Computed values

## La1 Mo1 N3 (R3c, no. 161)
the Wannier-Mott model (on r²SCAN's masses and permittivity) results
remark: by the Wannier-Mott model
theoretical Eb of the optical-gap exciton: 0.07 eV

## Al2 Si1 Te1 (I-42d, no. 122)
the Wannier-Mott model (on r²SCAN's masses and permittivity) results
remark: by the Wannier-Mott model
theoretical Eb of the optical-gap exciton: 0.02 eV

## As1 K1 Li2 (Pmmn, no. 59)
the Wannier-Mott model (on r²SCAN's masses and permittivity) results
remark: by the Wannier-Mott model
theoretical Eb of the optical-gap exciton: 0.08 eV

## Ge1 In1 Se3 (R-3, no. 148)
the Wannier-Mott model (on r²SCAN's masses and permittivity) results
remark: by the Wannier-Mott model
theoretical Eb of the optical-gap exciton: 0.03 eV

## Be3 Se4 Zn1 (P-43m, no. 215)
the Wannier-Mott model (on r²SCAN's masses and permittivity) results
remark: by the Wannier-Mott model
theoretical Eb of the optical-gap exciton: 0.08 eV

## As4 Ba3 Si2 (C2/c, no. 15)
the Wannier-Mott model (on r²SCAN's masses and permittivity) results
remark: by the Wannier-Mott model
theoretical Eb of the optical-gap exciton: 0.04 eV